DFT results

Q: What does DFT-PBEsol give for a neutral vacancy on the Be sublattice (site 2 of 2) in Be2ZnTe3 (No. 9) (36-atom cell, from the pure elements) (remark: doubtful)?
A: The formation energy E_f is 2.1 eV.

Q: What does r2SCAN+rVV10 give for a neutral Cd vacancy (site 2 of 5) in Cd5ZnSTe5 (Pmm2) (24-atom cell, from the pure elements) (remark: doubtful: it includes the strain energy of another functional's geometry)?
A: The formation energy E_f is 3.0 eV.

Task: estimate the PET-OMat-S (machine-learned potential) result for a neutral vacancy on the C sublattice (next to 6 Ta) in Ta3TiC2Sn2 (No. 156) (32-atom cell, from the pure elements).
Answer: formation energy E_f 2.0 eV

Task: estimate the DFT-PBEsol result for a neutral vacancy on the Au sublattice in BaAuAgGe2 (No. 119) (25-atom cell, from the pure elements).
Answer: formation energy E_f 1.2 eV

Q: What does SevenNet-0 (machine-learned potential) give for a neutral Fe-on-Pd antisite in NbFe4Pd (No. 216) (24-atom cell, from the pure elements)?
A: The formation energy E_f is -0.3 eV.

Task: estimate the DFT-PBEsol result for a neutral H interstitial in SrCuTeO6 (No. 149) (27-atom cell, from the pure elements) (remark: doubtful: the cell isn't fully relaxed).
Answer: formation energy E_f -1.7 eV

Q: What does MS1 give for a neutral vacancy on the Ru sublattice in RuIr6Ga (No. 123) (32-atom cell, from the pure elements) (remark: doubtful: it includes the strain energy of another functional's geometry)?
A: The formation energy E_f is 3.3 eV.

Q: What does r2SCAN+D3(BJ) give for a neutral Li interstitial in FrAsTeO6 (No. 149) (27-atom cell, from the pure elements) (remark: doubtful: the cell's symmetry or starting geometry may have kept it from a lower structure)?
A: The formation energy E_f is 1.0 eV.

Q: What does DFT-PBEsol give for a neutral Sn vacancy (site 1 of 2) in La9Co2Sn3 (P-3m1) (28-atom cell, from the pure elements)?
A: The formation energy E_f is 3.8 eV.

Q: What does DFT-PBEsol give for a neutral vacancy on the S sublattice (site 1 of 2) in Ge5S2Se2Te (No. 160) (40-atom cell, from the pure elements)?
A: The formation energy E_f is 2.4 eV.

Task: estimate the DFT-PBEsol result for a neutral vacancy on the N sublattice in V4CP2N (No. 164) (32-atom cell, from the pure elements).
Answer: formation energy E_f 1.8 eV

Q: What does vdW-DF2 give for a neutral vacancy on the La sublattice in La2CrIr3P4 (No. 115) (30-atom cell, from the pure elements) (remark: not the ground state; doubtful: it includes the strain energy of another functional's geometry)?
A: The formation energy E_f is 3.3 eV.

Task: estimate the mBEEF result for a neutral vacancy on the Y sublattice (site 1 of 2) in Y2Sc3AlN6 (No. 6) (24-atom cell, from the pure elements) (remark: doubtful: it includes the strain energy of another functional's geometry).
Answer: formation energy E_f 8.6 eV

Q: What does r2SCAN-L give for a neutral Ni vacancy in YbNi4P2 (P42/mnm) (28-atom cell, from the pure elements) (remark: doubtful: it includes the strain energy of another functional's geometry)?
A: The formation energy E_f is 1.3 eV.

Task: estimate the DFT-HSE06 result for a neutral Se vacancy (site 3 of 4) in Pb7SnSe8 (P-1) (32-atom cell, from the pure elements) (remark: doubtful).
Answer: formation energy E_f 2.4 eV

Task: estimate the DFT (LDA) result for a neutral vacancy on the Ir sublattice in Y3Ir2Pd (No. 65) (24-atom cell, from the pure elements) (remark: doubtful: it includes the strain energy of another functional's geometry).
Answer: formation energy E_f 1.5 eV

Task: estimate the DFT-PBEsol result for a neutral vacancy on the Si sublattice (14-fold site) in ZrTiGeSi3 (No. 20) (36-atom cell, from the pure elements).
Answer: formation energy E_f 2.6 eV

Q: What does PET-MAD-S 1.6 (machine-learned potential) give for a neutral vacancy on the Zn sublattice (site 2 of 3) in Y2AgZn4Al3 (No. 115) (30-atom cell, from the pure elements)?
A: The formation energy E_f is 0.7 eV.

Q: What does rMS-RPBEl give for a neutral vacancy on the C sublattice (next to 2 Si) in ordered Sn0.5Si3.5C (No. 8) (30-atom cell, from the pure elements) (remark: doubtful: it includes the strain energy of another functional's geometry)?
A: The formation energy E_f is 1.3 eV.

Q: What does DFT-HSE06 give for a neutral S interstitial in Sc6ZrS8 (Fm-3m) (30-atom cell, from the pure elements) (remark: doubtful: it includes the strain energy of another functional's geometry)?
A: The formation energy E_f is 2.1 eV.

Q: What does MACE-MPA-0 (machine-learned potential) give for a neutral vacancy on the H sublattice in KPO2H2 (No. 15) (24-atom cell, from the pure elements) (remark: doubtful: it relaxed to a cell whose proportions differ from the given one's by over 8%)?
A: The formation energy E_f is 1.2 eV.

Task: estimate the DFT-HSE06 result for a neutral Ag-on-S antisite (6-fold site) in Ag3GaBi3S8 (No. 166) (30-atom cell, from the pure elements) (remark: doubtful: it includes the strain energy of another functional's geometry).
Answer: formation energy E_f 1.0 eV

Q: What does SevenNet-l3i5 (machine-learned potential) give for a neutral Te-on-Se antisite (site 3 of 3) in TiMoSe3Te (No. 156) (24-atom cell, from the pure elements) (remark: doubtful: it includes the strain energy of another functional's geometry)?
A: The formation energy E_f is 0.8 eV.

Q: What does DFT-r2SCAN give for a neutral vacancy on the La sublattice in La3AlO (No. 221) (40-atom cell, from the pure elements) (remark: doubtful)?
A: The formation energy E_f is 1.7 eV.

Task: estimate the DFT-PBEsol result for a neutral vacancy on the O sublattice (3-fold site) in MgTi4O8 (No. 119) (26-atom cell, from the pure elements).
Answer: formation energy E_f 5.8 eV

Q: What does vdW-DF3-opt2 give for a neutral Ga-on-C antisite (site 1 of 2) in Hf8Ga2C3N3 (No. 164) (48-atom cell, from the pure elements) (remark: doubtful: it includes the strain energy of another functional's geometry)?
A: The formation energy E_f is 4.5 eV.

Task: estimate the DFT (LDA) result for a neutral H interstitial in Cs2BeO2 (C2/m) (30-atom cell, from the pure elements) (remark: doubtful: it includes the strain energy of another functional's geometry).
Answer: formation energy E_f 0.8 eV

Q: What does DFT-PBEsol give for a neutral vacancy on the Ba sublattice in BaCu2InS4 (No. 121) (32-atom cell, from the pure elements)?
A: The formation energy E_f is 6.2 eV.

Task: estimate the r2SCAN+SOC result for a neutral Ir-on-Zn antisite in SrIrCuZn (No. 160) (32-atom cell, from the pure elements) (remark: doubtful: it includes the strain energy of another functional's geometry).
Answer: formation energy E_f 0.1 eV

Q: What does SOGGA give for a neutral vacancy on the Se sublattice in Cd3Se2Te (No. 119) (30-atom cell, from the pure elements) (remark: doubtful: it includes the strain energy of another functional's geometry)?
A: The formation energy E_f is 3.0 eV.

Task: estimate the DFT-HSE06 result for a neutral Zn-on-Hg antisite in Cd2HgZnS4 (P-4m2) (32-atom cell, from the pure elements) (remark: doubtful: it includes the strain energy of another functional's geometry).
Answer: formation energy E_f -1.4 eV

Q: What does DFT-r2SCAN give for a neutral vacancy on the Nb sublattice (site 1 of 4) in Zr3Nb4N7 (No. 8) (42-atom cell, from the pure elements)?
A: The formation energy E_f is 1.0 eV.